With r2SCAN, we obtain for Cr-doped monoclinic HfO2 (P21/c) with Cr on 12.5% of cation sites and charge-compensating vacancies on 3.12% of O sites (unstressed, disorder represented by a single Hf28Cr4O62 quasirandom cell) (remark: not checked against measurements) a shortest cell edge in the pseudocubic setting of 5.111 Å, a second-longest pseudocubic lattice parameter of 5.127 Å and a longest edge of the pseudocubic cell of 5.285 Å.

Calculations on the gas-phase reaction TiCp(NMe2)3 → Ti(NMe2)3 + Cp with r²SCAN-D4//PBE0-D3(BJ) (remark: not checked against measurements) yield an enthalpy of bond dissociation at 298 K of 332.7 kJ mol⁻¹.

Calculations on Cl(ads) on IrAl(110), Al/Ir-terminated with r²SCAN+rVV10//rev-vdW-DF2 (remark: the same calculation in rev-vdW-DF2 missed its lab check) yield a binding energy to the surface (negative if bound) of -3.38 eV and a formation energy referenced to gas-phase HCl and H2 of -1.11 eV.

With HISS, we obtain for one N atom replacing one O atom in a-InGaZnO4 at a reduced density of 5.53 g/cm³ (at an O site with original bond lengths of 1.84 and 1.87 Å (Zn–O) and 2.11 Å (In–O)) (remark: a learned potential made the glass; not checked against measurements, and a related check on crystals missed; a single hole may be bound too weakly; one site in one model; may include the glass's own relaxation) an effective correlation energy U_eff of 0.30 eV.

Calculations on the gas-phase reaction AlH(CH3)Cl → Al(CH3) + HCl with transition-state theory on CCSD(T)//PBE0-D3(BJ) with Lindemann falloff (remark: the same calculation in ωB97M-V missed its lab check on main-group rates) yield a log10 of the rate constant in s⁻¹ at 300 °C in 100 Pa of N2 of -14.2.

With r²SCAN+rVV10, we obtain for a 5-layer stack of BN in Ab Bc Cb Ac Cb stacking (sites lettered from the bottom, anions in capitals) (remark: not checked against measurements) a mean on-site electrostatic potential of layer 2 with respect to that of layer 1 (layers labeled from the bottom) of 142.2 mV, an areal density of electrons transferred upward from layer 1 to layer 2 of -3.29 ×10¹² cm⁻², a mean on-site electrostatic potential of layer 3 with respect to that of layer 2 (layers labeled from the bottom) of 1.7 mV, an areal density of electrons transferred upward from layer 2 to layer 3 of -0.01 ×10¹² cm⁻², a mean on-site electrostatic potential of layer 4 with respect to that of layer 3 (layers labeled from the bottom) of -121.6 mV and an areal density of electrons transferred upward from layer 3 to layer 4 of 3.28 ×10¹² cm⁻².

Calculations on CNH2* → CNH* + H* on Ru(10-15) with rev-vdW-DF2 (remark: not checked against measurements) yield a reaction energy at infinite separation of the adsorbed species of -0.69 eV.

Calculations on the reaction N-H* + SiCl4 → N-SiCl3* + HCl on amorphous Si3N4 with 4.3 NH2 and 4.3 NH per nm² (1.16 nm² cell, gas at 10 Pa) with transition-state theory on ωB97M-V//r²SCAN+rVV10 (remark: r2SCAN+rVV10 missed its lab check on sticking probabilities; its edge-sharing tetrahedra may be unusually reactive; one patch of a glass that a learned potential made; the slab has a lower form) yield a log10 of the fraction of impinging molecules that react at 250 °C of -1.5.

Calculations on (N2)_i in amorphous In–Ga–Zn–O (In:Ga:Zn = 3:2:1) (vs. gas-phase N2, Fermi level set to the CB edge, site by a void, relaxed structure for q = 0: N2 molecule, zero metal coordination on each N) with HSE06 (relaxed in HSE06) (remark: a learned potential made the glass; not checked against measurements; without dispersion; one site in one model) yield a defect formation energy E^f[X^q] for q = 0 of 0.62 eV.

With HSE06, we obtain for the V(Si) defect in zircon-type ZrSiO4 (charge -3, spin 1/2, about Cs symmetry, nucleus: Zr with 8 O at 2.06 to 2.27 Å, 2.06 Å from the atom with the most spin) (remark: this charge is never the stable one; the isotropic part is numerically unsure by about 3 MHz; the isotropic part lacks core polarization) a smallest-magnitude principal value of the ⁹¹Zr hyperfine tensor of -3.02 MHz, an intermediate-magnitude principal value of the ⁹¹Zr hyperfine tensor of 5.61 MHz and a ⁹¹Zr principal hyperfine coupling constant of largest magnitude of 5.62 MHz.

Calculations on CoCl2 adsorbed on CoSi(100) exposing both Co and Si atoms with r²SCAN+rVV10//rev-vdW-DF2 (remark: the same calculation in rev-vdW-DF2 missed its lab check; the slab's lower magnetic state isn't used) yield a binding energy to the surface (negative if bound) of -3.44 eV and a formation energy, ΔE_form, using solid Co, HCl gas and H2 gas as references of -2.54 eV.

Calculations on an adlayer of atomic O on Si-terminated PtSi(011) (axes b < a < c) (supercell area of 1.58 nm²) with r²SCAN+rVV10//rev-vdW-DF2 (remark: not checked against measurements; the surface itself rearranges; lies above a mixture of thinner and denser layers in rev-vdW-DF2; may be far too high, as forms that rebuild the surface were set aside) yield a mean reaction energy per adsorbate for forming the adlayer from O2(g), at 10.1 nm⁻² of -2.94 eV.

With HSE06, we obtain for O on P's site next to P on In's site in zinc-blende InP in F-43m (in its lowest form at each charge) a lowest eigenvalue of the elastic dipole tensor in charge state +3, with the Fermi level at the VBM (positive for lattice expansion) of -0.5 eV, an elastic dipole tensor, middle principal component, q = +3, EF at VBM, positive if the defect expands the lattice of -0.5 eV and a highest principal component of the elastic dipole tensor, P_max (charge state +3, Fermi level at the valence band maximum, positive for expansion of the host) of 6.4 eV.

Calculations on a Zn atom (bonded to 4 O; 3.75 Å from the defect) at interstitial H (charge -1; as a hydroxyl; nearest metals Zn at 2.3 Å, Zn at 2.4 Å, Zn at 2.8 Å, Zn at 2.8 Å and In at 2.8 Å) in amorphous In-Ga-Zn-O (In:Ga:Zn = 5:1:6) with r2SCAN (remark: such values missed their lab check; a learned potential made the glass; it may ionize in a larger cell; metals trap two of the electrons, and in HSE06 such forms are almost never as stable as charge +1; includes a lasting rearrangement of the glass) yield an electric quadrupole interaction constant C_Q(⁶⁷Zn) of 16.1 MHz and a quadrupolar asymmetry parameter ηQ of 0.20.

With r2SCAN, we obtain for the Au(i) defect in monoclinic HfO2 (total spin moment of 1 μB in the 0 charge state and 0 μB in the -1 charge state) (remark: one charge is never the lowest (negative U); this method missed its lab check) an ε(0/-) − Ev of 2.72 eV and an Ec − ε(0/-) of 1.87 eV.

Calculations on an ordered monolayer of the phosphonic acid C11H25O3P (R-PO(OH)2 → RPO3H* + H*, R = undecyl, H* on a surface anion) on pristine α-Al2O3(0001) (molecular coverage 5.11 nm⁻², 1 per periodic cell) with optB88-vdW on rev-vdW-DF2 geometries (remark: this kind of calculation missed its lab check; such changes were mostly too negative; protons moved, so the layer isn't quite the equation's product; includes a rearrangement of the surface) yield a work function shift ΔΦ on coating (vacuum-level step, excluding band bending) of -0.13 eV.

Calculations on the etch step (*O)2SiF2 + Cl(g) → (*O)SiClF2 + *O• (Cl• breaking the Si-O back bond, from the Si side; once the site has reacted with 1 HF) on am-SiO2 with 4.1 F per nm² of surface (Si site, starting bonds (Å): F 1.56, F 1.57, O 1.60, O 1.60, cell 1.45 nm²) with rev-vdW-DF2//r²SCAN+rVV10 (remark: not checked against measurements; one patch of a glass that a learned potential made; one site of one small amorphous model; the surface is metastable, as it has a lower form; without the halogen atom's spin-orbit coupling) yield an adsorption energy of the unreacted molecule (negative = exothermic) of -0.26 eV, an energy change from the separated reactants to the product of 0.88 eV and a reaction energy ΔE = E(product) − E(separated reactants), most favorable site found of 0.91 eV.

With r2SCAN, we obtain for a substrate-free layer, 0.61 nm thick, parallel to the (110) plane of NiAl in Pm-3m (slab of 3 atomic layers, ordered N adlayer (8.6 atoms/nm²) on the top surface, 300 K, transport along [1-10]) (remark: not checked against measurements; the adsorbed layer is unstable against desorbing as molecules) a ballistic conductance per unit width at E − EF = -0.2 eV of 2.88 G₀/nm, a ballistic conductance per unit width at E − EF = -0.1 eV of 3.19 G₀/nm, a ballistic conductance per unit width at E − EF = +0.1 eV of 3.80 G₀/nm and a ballistic conductance per unit width at E − EF = +0.2 eV of 2.75 G₀/nm.

Calculations on the isolated neutral He–Y diatomic system (lowest electronic state found, relative to the separated-atom limit) with scalar-relativistic MP2 (remark: not checked against measurements) yield a pair interaction energy at an interatomic distance of 3.5 Å of 0.075 eV.

With r2SCAN, we obtain for an O atom (bonded to 2 In and 1 Zn at 1.96 to 2.07 Å) in amorphous In-Ga-Zn-O (In:Ga:Zn = 4:1:1) (pristine structure from quench run 2) (remark: such values missed their lab check; a learned potential made the glass) a ¹⁷O QCC (C_Q) of 5.41 MHz and a quadrupolar asymmetry parameter ηQ of 0.64.

With RPBE, we obtain for Ru self-interstitial diffusion along the Σ5(310)[001] symmetric tilt grain boundary of CsCl-type RuAl (remark: not checked against measurements) a segregation energy relative to the same defect in bulk RuAl (negative = favourable) of -3.41 eV.

With LDA, we obtain for Mg and Ta co-doped wurtzite AlN (25% and 12.5% of cation sites, respectively) (film orientation (0001), biaxial strain +2%, one Al30Mg12Ta6N48 SQS, switching path: uniform, via layered hexagonal) (remark: the same calculation in r2SCAN+rVV10 missed its lab check; real films switch at far lower fields) an intrinsic Ec from the steepest slope of the path (forward) of 8.1 MV/cm and a backward intrinsic coercive field (maximum-slope estimate from the switching path) of 7.2 MV/cm.

With r²SCAN+rVV10, we obtain for ZrO2 (polar orthorhombic Pca2₁) doped with Zn on 3.12% of the cation sublattice and charge-balanced by vacancies on 1.56% of O sites ((111) film, equibiaxial strain -2%, one SQS realization, cell contents Zr31ZnO63) a density of 6.099 g/cm³ and an effective frequency of the polar lattice vibrations of 311 cm⁻¹.

Calculations on the reaction CHC* → C2* + H* on Ni-terminated δ-Ni2Si(100) (axes b < a < c) with harmonic transition-state theory on optB88-vdW//rev-vdW-DF2 (remark: the same calculation in rev-vdW-DF2 missed its lab check on barriers) yield a 200 °C forward rate constant, log10(k/s⁻¹) of 3.0, a 300 °C forward rate constant, log10(k/s⁻¹) of 4.6, a 400 °C forward rate constant, log10(k/s⁻¹) of 5.8 and a log10 of the reverse reaction rate per site in s⁻¹ at unit coverages and 300 °C of 8.4.